r2SCAN+rVV10 run on polar orthorhombic (Pca2_1) ZrO2, Al on 12.5% of cation sites, Ti on 6.25% of cation sites, compensating O vacancies on 3.12% of O sites, σ = 0, Zr26Al4Ti2O62 SQS (one configuration), monodomain, direction 1 = longest axis, direction 3 = +P defined from the fluorite structure (remark: not checked against measurements) finished: piezoelectric constant e33 = -1.85 C/m², piezoelectric constant e31 = -1.45 C/m², piezoelectric constant e32 = -1.38 C/m², piezoelectric constant e15 = -0.25 C/m², piezoelectric constant e24 = 0.37 C/m²
r²SCAN run on In-doped wurtzite GaN with In on 16.7% of cation sites, (0001) film, biaxial strain ε = +1%, one Ga40In8N48 quasirandom cell, no domain walls (remark: not checked against measurements) finished: piezoelectric constant e33 = 0.95 C/m², piezoelectric constant e31 = -0.35 C/m², piezoelectric constant e15 = -0.25 C/m², piezoelectric constant e31,f of a clamped film = -0.61 C/m²
LDA run on polar orthorhombic (Pca21) Hf0.5Zr0.5O2 with La on 6.25% of the cation sites and compensating vacancies on 1.56% of the O sites, (111) film at -1% biaxial strain, one quasi-random Hf15Zr15La2O63 cell, single domain, axis 1 the long one and 3 along the polarization as counted from fluorite (remark: not checked against measurements) finished: piezoelectric constant e33 = -1.82 C/m², piezoelectric constant e31 = -0.98 C/m², piezoelectric constant e32 = -1.58 C/m², piezoelectric constant e15 = -0.16 C/m², piezoelectric constant e24 = 0.72 C/m²
LDA run on wurtzite Al0.67Sc0.33N with P on 8.33% of the anion sites, stress-free, one quasi-random Al32Sc16P4N44 cell, single domain (remark: not checked against measurements) finished: piezoelectric constant e33 = 2.09 C/m², piezoelectric constant e31 = -0.66 C/m², piezoelectric constant e15 = -0.25 C/m², piezoelectric constant e31,f of a clamped film = -1.78 C/m²
LDA run on wurtzite ZnO with Li on 8.33% of the cation sites and compensating vacancies on 4.17% of the O sites, stress-free, one quasi-random Zn44Li4O46 cell, single domain (remark: not checked against measurements) finished: piezoelectric constant e33 = 1.30 C/m², piezoelectric constant e31 = -0.59 C/m², piezoelectric constant e15 = -0.48 C/m², piezoelectric constant e31,f of a clamped film = -1.25 C/m²
r²SCAN run on wurtzite AlN with Fe on 4.17% of the cation sites, stress-free, one quasi-random Al46Fe2N48 cell, single domain (remark: not checked against measurements) finished: piezoelectric constant e33 = 1.43 C/m², piezoelectric constant e31 = -0.56 C/m², piezoelectric constant e15 = -0.29 C/m², piezoelectric constant e31,f of a clamped film = -0.97 C/m²
r²SCAN run on Mg-doped wurtzite ZnO with Mg on 66.7% of cation sites, (0001) film, biaxial strain ε = +1%, one Mg32Zn16O48 quasirandom cell, no domain walls (remark: not checked against measurements) finished: piezoelectric constant e33 = 1.84 C/m², piezoelectric constant e31 = -0.63 C/m², piezoelectric constant e15 = -0.37 C/m², piezoelectric constant e31,f of a clamped film = -1.96 C/m²
r2SCAN+rVV10 run on Hf0.5Zr0.5O2, polar orthorhombic Pca21 structure, O sublattice 3.12% vacant with no charge compensation, (111) layer strained biaxially by -2%, random alloy modelled by a single Hf16Zr16O62 SQS, no domain walls, long axis as 1 and polarization direction as 3, fluorite taken as the nonpolar reference (remark: not checked against measurements) finished: piezoelectric constant e33 = -2.40 C/m², piezoelectric constant e31 = -1.17 C/m², piezoelectric constant e32 = -1.72 C/m², piezoelectric constant e15 = -0.16 C/m², piezoelectric constant e24 = 0.70 C/m²
LDA run on wurtzite AlN:Mg,Zr (25 cation% Mg, 25 cation% Zr, substituted as whole cation columns along c), fully relaxed Al24Mg12Zr12N48 supercell, single-domain (remark: not checked against measurements) finished: piezoelectric constant e33 = 3.05 C/m², piezoelectric constant e31 = -0.89 C/m², piezoelectric constant e15 = -0.25 C/m², piezoelectric constant e31,f of a clamped film = -2.89 C/m²
LDA run on wurtzite AlN with Ca on 2.08% of the cation sites and O on 2.08% of the anion sites, stress-free, one quasi-random Al47CaN47O cell, single domain (remark: not checked against measurements) finished: piezoelectric constant e33 = 1.69 C/m², piezoelectric constant e31 = -0.67 C/m², piezoelectric constant e15 = -0.37 C/m², piezoelectric constant e31,f of a clamped film = -1.22 C/m²
PBEsol run on polar orthorhombic Hf0.5Zr0.5O2 (space group 29) with cation-site Sc at 12.5% and compensating O vacancies on 3.12% of the O sublattice, σ = 0, Hf14Zr14Sc4O62 SQS (one configuration), monodomain, direction 1 = longest axis, direction 3 = +P defined from the fluorite structure (remark: not checked against measurements; functionals disagree widely) finished: piezoelectric constant e33 = -0.34 C/m²
r2SCAN+rVV10 run on La-doped wurtzite Al0.67Sc0.33N with La on 8.33% of cation sites, (0001) film, biaxial strain ε = +3%, one Al28Sc16La4N48 quasirandom cell, no domain walls (remark: not checked against measurements) finished: piezoelectric constant e33 = 3.27 C/m², piezoelectric constant e31 = -0.66 C/m², piezoelectric constant e15 = -0.24 C/m², piezoelectric constant e31,f of a clamped film = -3.15 C/m²